First-principles data

Compound & Space group & Method & Remark & Result \\
\hline
Au$_4$Ag$_5$Ge & P4/mmm & r2SCAN meta-GGA & - & states at Fermi level with spin-orbit coupling 0.26 per eV per atom \\
AgLiS & Cmme & HSE06 hybrid DFT & - & calculated least direct gap 3.27 eV; calculated band gap with spin-orbit coupling 2.63 eV \\
TlPt$_4$Ca & F-43m & r2SCAN meta-GGA & - & states at Fermi level with spin-orbit coupling 0.32 per eV per atom \\
NbNi9Si2 & P4/mmm & r2SCAN meta-GGA & - & shear modulus 108 GPa; Young's modulus 281 GPa; Poisson ratio 0.30; density 8.55 g/cm³; hydrostatic bulk modulus 235 GPa; universal anisotropy index 0.38 \\
InBaGe$_2$ & Pnma & r2SCAN meta-GGA & - & resistivity times mean free path along worst axis 133 ×10⁻¹⁶ Ω m² \\
ordered CuIn$_{0.5}$Al$_{0.5}$Se$_{0.5}$S$_{1.5}$ & P1 & r2SCAN meta-GGA & - & nearest neighbours (Al–S) 2.27 Å; nearest neighbours (Cu–S) 2.29 Å; nearest neighbours (Al–Se) 2.39 Å; nearest neighbours (In–S) 2.48 Å \\
PdRbIO$_6$ & P312 & r2SCAN meta-GGA & - & electron density of states mass 6.5 m_e; effective density of conduction states at 300 K 4.1e+20 per cm³; distance to the next conduction band 0.42 eV; hole mass 6.7 m_e; hole density of states mass 9.9 m_e; effective density of valence states at 300 K 7.8e+20 per cm³ \\
C13H17NO3 & Cc & r²SCAN+rVV10 & - & mean electron mass 7.10 m_e \\
TeCl4 & C2/c & r²SCAN+rVV10 & - & nearest neighbours (Te–Cl) 2.34 Å \\
Ga$_3$Pt$_4$La$_2$Ca & P-4m2 & r2SCAN meta-GGA & - & mean Bader charge (Ca) 1.29 e; mean Bader charge (La) 1.65 e; mean Bader charge (Pt) -1.33 e; mean Bader charge (Ga) 0.25 e \\
YbNaP$_2$S$_6$ & P-1 & r2SCAN meta-GGA & - & elastic constant (C45) -0.4 GPa; elastic constant (C46) 0.2 GPa; elastic constant (C56) -2.5 GPa \\
RuCr$_4$Ta$_5$ & P4/mmm & r2SCAN meta-GGA & - & mean Bader charge (Ta) 0.49 e; mean Bader charge (Cr) -0.29 e; mean Bader charge (Ru) -1.28 e \\
Sc2ZrZnC & P4/mmm & r2SCAN meta-GGA & - & electrons per atom (filled shells, C 2p) 3.5; band centre from the Fermi level (filled shells, C 2p) -2.63 eV \\
GaZn$_7$Y$_2$ & P-4m2 & r2SCAN meta-GGA & - & shear modulus 40.4 GPa; Young's modulus 105 GPa; Poisson ratio 0.30; density 6.61 g/cm³; hydrostatic bulk modulus 86.4 GPa; universal anisotropy index 0.25 \\
K$_2$Co(C$_2$O$_4$)$_2$·6H$_2$O & P2$_1$/c & r²SCAN+U+rVV10 shifted to the HSE06 gap & - & refractive index at 589 nm (at 42° from c) 1.50; refractive index at 589 nm (along b) 1.58; refractive index at 589 nm (at 13° from a) 1.62 \\
Mg$_4$NF$_5$ & C2/m & r2SCAN meta-GGA & - & bulk over shear modulus 1.99; longitudinal sound speed 6.22 km/s; transverse sound speed 3.41 km/s; mean sound speed 3.80 km/s; Debye temperature 506 K; minimum lattice thermal conductivity 1.4 W/(m K) \\
Mg$_{13}$Ba & Fm-3c & r2SCAN meta-GGA & metallic, and in good metals electrons carry most of the heat & bulk over shear modulus 1.32; longitudinal sound speed 5.72 km/s; transverse sound speed 3.51 km/s; mean sound speed 3.88 km/s; Debye temperature 390 K; minimum lattice thermal conductivity 0.81 W/(m K) \\
ZnCaNa$_2$As$_2$ & Pmc2$_1$ & r2SCAN meta-GGA & - & volume 21.9 Å³/atom \\
NbInF$_6$ & R-3m & r2SCAN meta-GGA & - & electrons per atom (filled shells, In 5s) 1.9; band centre from the valence band top (filled shells, In 5s) -0.44 eV; electrons per atom (filled shells, In 5p) 0.3; band centre from the valence band top (filled shells, In 5p) -3.70 eV; electrons per atom (filled shells, Nb 4d) 2.2; band centre from the valence band top (filled shells, Nb 4d) -4.85 eV \\
MnHgNa$_2$I$_6$ & R3 & r²SCAN+U+rVV10 & - & net moment 0.00 μB/atom \\
Rb6AuH3Cl2 & C2/m & r²SCAN+rVV10 shifted to the HSE06 gap & - & refractive index at 589 nm (at 48° from a) 1.76; refractive index at 589 nm (at 34° from c) 1.79; refractive index at 589 nm (along b) 1.80 \\
Mg$_3$La$_2$ & P4/mmm & r2SCAN meta-GGA & - & plasma frequency 2.69 eV; rms Fermi velocity 3.48 ×10⁵ m/s; resistivity times mean free path 26.5 ×10⁻¹⁶ Ω m²; lowest plasma frequency 2.23 eV; highest plasma frequency 2.89 eV; resistivity times mean free path along best axis 23.7 ×10⁻¹⁶ Ω m² \\
GaPd$_6$La$_2$ & P-3m1 & r2SCAN meta-GGA & - & energy of formation -0.85 eV/atom \\
ZnCu$_3$Zr$_4$ & P4/mmm & r2SCAN meta-GGA & - & states at the Fermi level 0.55 per eV per atom \\